H$_2$O$_2$-mediated oxidation of the SiGe model compound Si(GeH$_3$)(OH)$_2$–H at the Si–H bond in water, stepwise oxidation mechanism, 3 additional explicit waters, etchant concentration 1 mol/L
functional: ωB97M-V/C-PCM//B3LYP-D4
remark: this method missed its lab check; the change with temperature is unreliable
lg(k/s⁻¹) per bond from Eyring theory at 80 °C and c(etchant) = 1 mol/L: -7.0